Computed values

tungsten chromium nitride W2Cr3N5 (P-6m2)
functional: TM
cell volume per atom: 9.0 A^3/atom

CsInMo2O8 (P-3m1), -2.4% uniaxial strain along [11-20]
functional: HSE06
cell volume per atom: 20.6 A^3/atom

magnesium cobalt gallium carbide MgCo6GaC2 (Fm-3m), -3% [111] uniaxial strain
functional: PET-OMat-S (machine-learned potential)
cell volume per atom: 10.4 A^3/atom

CdHgS2 (R3m), +1.5% biaxial strain in the (10-10) plane
functional: SevenNet-l3i5 (machine-learned potential)
cell volume per atom: 27.0 A^3/atom